{"compound": "TiReSi (10-10) surface", "space_group": "P-62m", "system": "19.7 Å film", "method": "GGA-PBE", "density of states within about 0.2 eV of the Fermi level [states/eV per atom]": 0.490}
{"compound": "FeGa (110) surface", "space_group": "Pm-3m", "system": "8.1 Å film", "method": "r²SCAN", "density of states within about 0.2 eV of the Fermi level [states/eV per atom]": 0.555, "spin polarisation near the Fermi level [%]": -49.99, "largest spin moment on one atom [μB]": 2.883}